InP/In0.125Al0.875As on InP(110) by HSE06 with spin–orbit coupling → conduction band offset Ec(second layer) − Ec(first layer) 0.546 eV, valence band offset Ev(first layer) − Ev(second layer) -0.120 eV, theoretical bandgap of the first layer 1.384 eV, theoretical bandgap of the second layer 1.810 eV
Fm-3m ThN(100)/Fm-3m YB12(100) by r2SCAN+rVV10 → work of separation per unit area 3.82 J m⁻², shortest interatomic distance across the interface 1.55 angstrom, ΔΦ (film relative to the substrate) -2.56 eV
Fm-3m Li2O(111) on P42/mnm SnO2(101) by r2SCAN+rVV10 with HSE06 band edges → valence band offset Ev(film) − Ev(substrate) 1.77 eV, conduction band offset Ec(film) − Ec(substrate) 5.59 eV
P4/mmm PdHg(101) on top of Pnna GeAsSe(001) by r2SCAN+rVV10 with HSE06 band edges (remark: this method failed a lab check: a barrier's change between two metals on one substrate) → n-type Schottky barrier height 0.66 eV, p-type Schottky barrier height 1.62 eV
F-43m SiGe(110) on a Fd-3m Ge(110) substrate by DFT-HSE06 (remark: not checked against measurements) → valence band offset Ev(film) − Ev(substrate) -0.41 eV, conduction band offset Ec(film) − Ec(substrate) -0.10 eV
PtSi/AlP(001) stack by DFT-r2SCAN → interfacial energy σ 0.65 J m⁻²
Nb3Ga2/SiGe(110) stack by r2SCAN with HSE06 band edges (remark: this method failed its lab check) → n-type Schottky barrier height 0.57 eV, p-type Schottky barrier height 0.47 eV
P6_3/mmc Ru(0001) on top of P6_3/mmc MoTe2(0001) by r2SCAN+rVV10 with HSE06 band edges (remark: this method failed a lab check: a barrier's change between two metals on one substrate) → n-type Schottky barrier height 0.47 eV, p-type Schottky barrier height 0.74 eV
PdSn3/SiGe(001) stack by DFT-r2SCAN → interfacial energy σ 0.68 J m⁻²
WC/AlN(0001) stack by DFT-r2SCAN → interfacial energy σ 3.80 J m⁻²
P-3m1 Ge2As2Te5(0001) on a R-3m CsICl2(11-20) substrate by r2SCAN+rVV10 with HSE06 band edges → valence band offset Ev(film) − Ev(substrate) 1.84 eV, conduction band offset Ec(film) − Ec(substrate) -0.92 eV
F-43m BP(110) on a P4_2/mnm MgTa2O6(100) substrate by r2SCAN+rVV10 with HSE06 band edges → valence band offset Ev(film) − Ev(substrate) 3.79 eV, conduction band offset Ec(film) − Ec(substrate) 1.29 eV
Au(001)/polar orthorhombic hafnia-type ZrO2(210) by r2SCAN+rVV10 → interlayer distance at the interface 2.04 angstrom
Pa-3 MgSe2(100) on a Fm-3m PbTe(100) substrate by r2SCAN+rVV10 with HSE06 band edges → valence band offset Ev(film) − Ev(substrate) -0.87 eV
PtSi/Si(111) stack, with Au segregated at the interface by DFT-r2SCAN → interfacial energy σ 0.78 J m⁻²
Pnma CoB(001) on top of R-3c Al2O3(01-12) by r2SCAN+rVV10 with HSE06 band edges (remark: this method failed a lab check: a barrier's change between two metals on one substrate) → n-type Schottky barrier height 3.90 eV, p-type Schottky barrier height 4.30 eV